DFT results

When orthorhombic VCsN<sub>2</sub> (Cmce) is calculated with r2SCAN meta-GGA, the calculated minimum direct band gap is 1.42 eV.